Within DFT (PBEsol), the (11-20) Pb5S4Se surface (#166) (6.3 Å film) is found to have an E_vac − E_F of 4.27 eV.

the (010) CuPtSn2 surface (#58) (10.5 Å film) was studied in DFT (PBEsol), where its E_vac − E_F equals 4.48 eV.